Computed values

- h-BN (P63/mmc), Al on B's site next to Al on B's site, at the measured lattice, charge +1, spin 1/2, about C2 symmetry, nucleus: B with 3 N at 1.41 to 1.43 Å, 1.41 Å from the atom with the most spin: HSE06 (remark: in a test radical the isotropic part was over 25% off the all-electron value) ¹¹B Fermi contact term A_iso -23.7 MHz, A_dip(¹¹B) (A∥ = A_iso + 2A_dip) 3.34 MHz